First-principles data

According to transition-state theory on rev-vdW-DF2//r2SCAN+rVV10, the reaction Si-H* + SiH3Cl → Si-SiH2Cl* + H2 on Si(110) surface with each topmost Si atom capped by one hydrogen atom (1.25 nm² cell, gas at 10 Pa) (remark: this method missed its lab check on sticking probabilities; with estimated vibrations) has a log10 of the rate constant of the reaction from the adsorbed state in s⁻¹ (250 °C) of -8.0.

At the ωB97M-V//ωB97X-D3(BJ) level, the gas-phase dissociative ionization e⁻ + FeMe2 → FeMe⁺ + CH3 + 2 e⁻ (remark: not checked against measurements) shows a thermochemical threshold energy at 0 K of 9.71 eV.

At the rev-vdW-DF2 level, the dissociation of adsorbed H₂O into adsorbed OH and H on O-precovered Ru(101̄5) (8.9 O atoms per nm²) (1.35 nm² cell) (remark: not checked against measurements; the layer rearranges into a higher form than its reference, and a lower one may exist; the search may have missed a lower arrangement of the layer) shows a reaction energy (each species adsorbed separately) of 0.49 eV.

At the rev-vdW-DF2 level, an ordered monolayer of the silanetriol C11H26O4Si (O-H* + R-Si(OH)3 → O-Si(OH)2R* + H2O, R = 11-hydroxyundecyl) on β-Si₃N₄(0001) surface with 6.0 OH/nm² and 6.0 NH/nm² (2 molecules per nm², 1 per cell) (remark: this kind of calculation missed its lab check; the silanes aren't cross-linked) shows a monolayer thickness (from the uncoated surface's top atom to the molecules', not counting H) of 7.1 Å.

According to r2SCAN, an O atom (of a hydroxyl; neighbours In at 2.11 Å (which has 5 O), In at 2.12 Å (6 O); H at 0.989 Å; 0.99 Å from the defect) at interstitial H (charge -1; as a hydroxyl; nearest metals Ga at 2.6 Å, In at 2.6 Å, In at 2.6 Å, In at 2.7 Å and In at 3.2 Å) in amorphous indium gallium oxide with an atomic In:Ga ratio of 1:1 (remark: not checked against measurements; a learned potential made the glass; it may ionize in a larger cell; metals trap two of the electrons, and in HSE06 such forms are almost never as stable as charge +1; without the cell's charged background, about 0.2 eV higher per unit of positive charge; with the core hole its sign may differ) has an initial-state O 1s binding-energy shift (relative to its element's mean in the defect-free film) of -0.08 eV and an initial-state O 1s binding-energy shift (relative to the same atom without the defect) of 0.21 eV.

At the r2SCAN on r2SCAN+rVV10 geometries level, one He atom in Si₃₆N₂₂C₂₈H₅₄ model of a-SiCN:H at 39 at% H (at one cell's bottleneck, in a ring of 12 Si, 5 C and 7 N atoms, centred 1.76 Å from the nearest atom of the undisturbed glass, closest contact He to H 1.93 Å) (remark: not checked against measurements; the glass is a bond-switching model) shows a barrier to permeation (highest point of the easiest path through the glass, relative to the free gas) of 0.46 eV and a barrier to diffusion (highest point of the easiest path through the glass, relative to the lowest site) of 0.46 eV.

At the r2SCAN+rVV10 level, the etch step *AlF + *NH + HCl(g) → *AlF-Cl + *NH-H (HCl splitting its H-Cl bond over AlF and NH) on AlN(101̄0) surface with one terminal Al-F bond per top-layer Al and one terminal N-H bond per top-layer N (0.93 nm² cell) shows a highest occupied level of the slab (before the step, relative to vacuum) of -8.55 eV, a lowest unoccupied level of the slab (before the step, relative to vacuum) of -3.28 eV and a change in the cell's outward dipole (at the transition state, from the surface before the step) of -0.07 e Å.

At the harmonic transition-state theory on r2SCAN+rVV10//rev-vdW-DF2 level, the reaction Ti(Cp)* → Ti* + (Cp)* on N/Ti-terminated TiN(100) (remark: the same calculation in rev-vdW-DF2 missed its lab check on barriers; the saddle has no imaginary mode on a rigid slab) shows a log10 of the forward rate constant in s⁻¹ (200 °C) of -8.4, a log10 of the forward rate constant in s⁻¹ (300 °C) of -4.7, a log10 of the forward rate constant in s⁻¹ (400 °C) of -2.2 and a log10 of the backward rate constant in s⁻¹ (300 °C, per site at unit coverages) of 12.8.

At the r2SCAN level, an O atom (bonded to 1 In, 2 Ga and 1 Zn; 2.67 Å from the defect) at an O vacancy holding two H (charge +2; as one H on metal and a hydroxyl; the missing O was bonded to 1 In, 1 Ga and 1 Zn; nearest metals Zn at 1.9 Å, Ga at 2.0 Å, In at 2.5 Å, Ga at 2.7 Å and Ga at 3.1 Å) in amorphous InGaZnO4 (remark: not checked against measurements; a learned potential made the glass; without the cell's charged background, about 0.2 eV higher per unit of positive charge; with the core hole its sign may differ) shows an initial-state O 1s binding-energy shift (relative to its element's mean in the defect-free film) of -0.06 eV and an initial-state O 1s binding-energy shift (relative to the same atom without the defect) of 0.15 eV.

According to a collision-limit estimate on ωB97M(2)//PBE0-D3(BJ), the gas-phase reaction [BH2Et]2 → 2 BH2Et (remark: not checked against measurements) has a log10 of an upper bound on the high-pressure rate constant in s⁻¹ (200 °C) of 5.3, a log10 of an upper bound on the high-pressure rate constant in s⁻¹ (300 °C) of 7.9 and a log10 of an upper bound on the high-pressure rate constant in s⁻¹ (400 °C) of 9.7.

At the ωB97M(2)//PBE0-D3(BJ) level, the gas-phase reaction Nb(OiPr)5 + H2O → Nb(OH)(OiPr)4 + iPrOH (remark: not checked against measurements; the saddle lies below the separated products; the reactants first form a complex; the barrier from the reactants' complex may be much higher) shows an activation enthalpy at 298 K (one step, from separated reactants) of -19.0 kJ/mol.

According to RPBE on rescaled r2SCAN geometries, interstitial helium (Heᵢ) diffusion in rhodium (Rh) (Fm3̄m, no. 225) (remark: not checked against measurements) has a migration barrier for diffusion in three dimensions (without zero-point energy) of 0.18 eV and a migration barrier for diffusion in three dimensions (with zero-point energy from r2SCAN) of 0.14 eV.